{"formula": "monoclinic Sc3Cu6Ga5", "sg": "C2/m, #12", "xc": "r2SCAN", "average DOS within approximately ±0.4 eV of the Fermi level [states/eV per atom]": 0.471}
{"formula": "orthorhombic Pd3Ag4", "sg": "Immm, #71", "case": "(100)-oriented surface, thickness t = 5.6 Å", "xc": "HSEsol", "remark": "doubtful", "average DOS within approximately ±0.2 eV of the Fermi level [states/eV per atom]": 0.218}
{"formula": "tetragonal Ta2NbO6", "sg": "P42/mnm, #136", "case": "(100)-oriented surface, thickness t = 9.9 Å", "xc": "PBEsol", "theoretical minimum direct band gap [eV]": 0.263}
{"formula": "tetragonal KLiZnTe2", "sg": "I-4m2, #119", "case": "(100)-oriented surface, thickness t = 4.3 Å", "xc": "r2SCAN+D3(BJ)-ATM", "ionization potential [eV]": 4.73}
{"formula": "monoclinic AgNCO", "sg": "P21/m, #11", "xc": "RS-DDH", "theoretical largest eigenvalue gap in the neighborhood of the Fermi level [eV]": 5.537, "theoretical HOMO-LUMO energy gap ΔE_HL [eV]": 5.537}
{"formula": "rhombohedral Ba2RuAlO6", "sg": "R-3m, #166", "case": "neutral O vacancy defect (Vac_{O}) (site 2 of 2), supercell of 40 atoms", "xc": "HSE06", "remark": "not the ground state", "theoretical largest eigenvalue gap in the neighborhood of the Fermi level [eV]": 0.372, "theoretical HOMO-LUMO energy gap ΔE_HL [eV]": 0.175, "net spin magnetic moment per cell [μB]": 10, "largest local magnetic moment (spin contribution) [μB]": 1.790}
{"formula": "monoclinic Mg3Cd2BeS3Te3", "sg": "Cm, #8", "xc": "PBEsol", "formation energy [eV/atom]": -0.77}
{"formula": "tetragonal CaCo4Sn6", "sg": "I-42m, #121", "case": "(001)-oriented surface, thickness t = 4.6 Å", "xc": "r2SCAN+rVV10", "surface formation energy [J/m^2]": 1.40}
{"formula": "monoclinic Ag2HgSnS2Se2", "sg": "C2, #5", "case": "Au dopant on an Ag site (Au_{Ag}), 25% Au-doped", "xc": "HSE06", "cell parameter a [Å]": 13.54, "lattice constant b [Å]": 5.765, "unit-cell parameter c [Å]": 6.007, "mean dopant–neighbour distance over the 4 closest atoms [Å]": 2.770, "atomic volume change ΔΩ/Ω_0 [%]": -0.371}
{"formula": "orthorhombic Y3Cu3PdGa4", "sg": "Imm2, #44", "xc": "r2SCAN", "cell volume per atom [A^3/atom]": 18.1}
{"formula": "Rb2LiCrI6", "case": "(10-10) film, about 14 Å thick (on the ordered crystal's own axes), with Cl for the outermost I", "xc": "PBEsol+DMFT", "largest long-lived d-shell local moment in the paramagnetic state [μB]": 3.290, "maximum short-time (τ = 0) d-shell moment [μB]": 3.472}
{"formula": "rhombohedral PbSnPo2", "sg": "R-3m, #166", "case": "(11-20)-oriented surface, thickness t = 9.2 Å", "xc": "HISS", "EA [eV]": 3.94}